Computed values

We ran r2SCAN meta-GGA on BaMg2(PO4)2 in R-3 and found that its formation energy from the elements is -3.0 eV atom⁻¹.